Calculated properties

transition state for the gas-phase ligand-exchange reaction SiCl(CH3)3 + AlH3 → SiHCl(CH3)2 + AlH2(CH3), singlet path
functional: ωB97X-D3(BJ)
Si···C separation in the bond undergoing cleavage: 2.45 Å
Si-C Mayer bond order (breaking bond): 0.42
Al···H separation in the bond undergoing cleavage: 1.67 Å
Al-H Mayer bond order (breaking bond): 0.41
length of the forming Si–H bond: 1.64 Å
Mayer bond order of the incipient Si···H bond: 0.48

intermediate in the aqueous cleavage of the Si-C bond of Si(OH)3-CH=CH2 (a cluster model of a low-k film, as made or after a plasma) by HF2⁻, 3 further explicit waters, etchant at 1 mol/L, associative path; at this point: adduct
functional: B3LYP-D4/C-PCM
Si–C distance to the leaving group: 1.872 Å
length of the new Si-F bond: 1.782 Å
entering group–reaction centre–leaving group bond angle: 90 °

Si(NH2)3-CH2SiH3 in water, before any attack on the bond shown by the dash
functional: B3LYP-D4/C-PCM
Si–C distance to the leaving group: 1.873 Å

gaseous SiMe(NH2)2⁺, singlet, cation of: diamido(methyl)silicon
functional: ωB97X-D3(BJ)
Si-C internuclear distance: 1.822 Å
Si–N interatomic distance (central atom to ligand): 1.649 Å
C-Si-N bond angle: 121 °
angle between two Si–N bonds: 118 °